First-principles data

reaction Mo((CH3)3CNH)(NH3)* → Mo((CH3)3CN)(NH3)* + H* on Mo/N-terminated β-Mo2N(001) by harmonic transition-state theory on rev-vdW-DF2 (remark: this method missed its lab check on barriers; the program warned about an electronic state; the barrier may be too low, as DFT didn't follow the whole path) => log10 of the forward rate coefficient in s⁻¹ at 200 °C 3.9, log10 of the forward rate coefficient in s⁻¹ at 300 °C 5.6, log10 of the forward rate coefficient in s⁻¹ at 400 °C 6.8, log10 of the reverse rate coefficient in s⁻¹ per surface site at 300 °C, for unit coverages of the reacting species 1.8